Computed values

Compound & System & Functional & Remark & Increase in I$_{IR}$ per cell, reported as one line of the same peak amplitude [km/mol] \\
\hline
clean Si(100)-p(2×2) with buckled dimers & gain peak (mostly the N-C stretch of CH3 bonded to N; the higher in wavenumber of 2 such) in the infrared difference spectrum (after less before, reacting groups only, field normal to the surface, 20 cm-1 line width) of the step Hf(NEtMe)4 → Hf(NEtMe)3* + NEtMe*, cell area 1.2 nm² & r2SCAN+rVV10 & not checked against measurements; the product may have lower forms & 11 \\